First-principles data

B at the Σ3 (112)[1-10] symmetric tilt grain boundary in fcc Rh, 1.41 solute atoms per nm²; RPBE (remark: the same calculation in r2SCAN missed its lab check); most negative segregation energy among the sites, from the most stable site in bulk Rh (negative = attractive): -0.95 eV